- AlGa₆P₃As₄ in Cm, Ti(Ga) (site 3 of 6), substitution level 1/18: LDA net spin moment of the cell 1 μB, largest spin moment on one atom 0.619 μB
- Pd₂Ti₄Si₃Ge in Amm2: r2SCAN density of states within about 0.4 eV of the Fermi level 0.554 states/eV per atom, shear modulus (Hill average) 96.66 GPa, Young's modulus (Hill average) 242.0 GPa, energy of mixing from Ti2PdSi2 and Ti2PdGe2 in the P4/mbm structure 2.116 meV/atom, Poisson's ratio (Hill average) 0.252, longitudinal speed of sound in a polycrystal 6.841 km/s
- Al₂Co₃Ti in Cmmm: PET-OMat-S (machine-learned potential) (remark: without LO-TO splitting) highest zone-center phonon 384 cm-1
- ZnPdSr₂ in R3m, neutral Znᵢ, 28-atom supercell: HSE06 density of states within about 0.4 eV of the Fermi level 0.538 states/eV per atom
- Bi₂Au₆In₃Sb in Cm: SevenNet-l3i5 (machine-learned potential) volume 25 Å³/atom
- SnZrS₄ in Pmn2₁: rev-vdW-DF2 formation energy -1.0 eV/atom
- ZnSc₂Y in P4/mmm: rVV10 density of states within about 0.4 eV of the Fermi level 1.321 states/eV per atom
- Sn₄HfSSe₉, Al(Sn) (site 2 of 4) in a sheet, doped with 12.5% aluminum: r²SCAN+rVV10 calculated widest gap near the Fermi level 0.443 eV, calculated gap between filled and empty levels 0.000 eV
- Ba3Y2O6 in I4/mmm, (101) surface, 8.5 Å film: PBEsol ionization potential 4.1 eV
- Rh₃Ca₂As in R3̄m, neutral Va(As), 24-atom supercell: optB88-vdW density of states within about 0.4 eV of the Fermi level 0.610 states/eV per atom
- Cu₂Au₃Zr₃ in P6̄2m: SevenNet-l3i5 (machine-learned potential) (remark: doubtful: it relaxed to a cell whose proportions differ from the given one's by over 8%) formation energy -0.4 eV/atom
- (110) Au₄Ta surface in I4/mmm, 4.1-Å-thick slab: HSE06 work function 4.9 eV
- HfTiCu3 in P4/nmm, (100) surface, 6.3 Å film: PBEsol surface energy 2.3 J/m2
- Co₄FeHf in F4̄3m, Ni(Co), substitution level 1/16: PBEsol substitution energy -0.1 eV
- Ti2WC2 in R3m, Mo substituting for W, 14.3% Mo: r²SCAN+SOC density of states within about 0.4 eV of the Fermi level 0.283 states/eV per atom
- Al₄Cu₄TeSe₃S₄ in P1: PBEsol volume 20 Å³/atom
- Cr6N2AsP in I-42m: PBEsol+DMFT largest lasting moment of a d shell in the paramagnet 0.644 μB, largest instantaneous moment of a d shell 2.140 μB, mass enhancement of the quasiparticles 1.663
- Nb₈CN₄ in P4/mmm: r2SCAN density of states within about 0.4 eV of the Fermi level 0.550 states/eV per atom
- La5PtZn4 in P4/mmm, (110) surface, 7.8 Å film: HSE03 density of states within about 0.2 eV of the Fermi level 0.743 states/eV per atom
- CuAuBa in P6̄m2, neutral Va(Au), 24-atom supercell: HISS (remark: doubtful) density of states within about 0.4 eV of the Fermi level 0.361 states/eV per atom
- Au₂InSb in P6̄m2, neutral Sb(In), pure-element reservoirs, 32-atom supercell: PBEsol (remark: doubtful) formation energy 0.6 eV
- Zr₇C₂N₅ in C2/m: PBEsol density of states within about 0.4 eV of the Fermi level 0.278 states/eV per atom
- (010) CoCeC₂ surface in Cc, 5.2-Å-thick slab: PBEsol electron affinity 3.2 eV
- Ta3Nb2W5 in P2/m: HISS density of states within about 0.4 eV of the Fermi level 0.658 states/eV per atom
- Zn₂HgCd₃S₆ in P3m1, In(Cd) (site 1 of 3), substitution level 1/12: HSE06 (remark: doubtful: it includes the strain energy of another functional's geometry) substitution energy 1.2 eV
- RhSnPb in Ima2: HSE06 volume 21 Å³/atom
- Sn₃Zr₂S₅Se₅ in P3m1, neutral Va(Zr) (next to 6 S), 45-atom supercell: r²SCAN+D3(BJ) mean outward shift of the defect site's first shell of neighbours 0.319 Å, largest shift of a host atom 0.987 Å
- In₃AsSSe₂ in Pmn2₁, Sb(As), substitution level 1/4: HSE06 substitution energy 0.5 eV
- In₃Rh₂Hf₃ in P31m, neutral Hf(Rh), 48-atom supercell: r²SCAN+SOC density of states within about 0.4 eV of the Fermi level 0.493 states/eV per atom
- V₂W₂S₅Se₃ in P3m1: HSE06+D3(BJ) largest spin moment on one atom 1.148 μB
- (112̄0) BiGaCsH surface in P3m1, 11.3-Å-thick slab: HSE06 calculated smallest direct gap 1.721 eV
- (010) YGe₂NbO₆ surface in Amm2, 9.3-Å-thick slab: r2SCAN calculated smallest direct gap 3.355 eV